Calculated properties

Crystal, Symmetry, Theory, ΔHf [eV/atom]
MoLiOCl₂F₃, #2, rev-vdW-DF2, -2.17
Hf₃Bi₄Y₃Ca₂O₈, #38, PBEsol, -2.54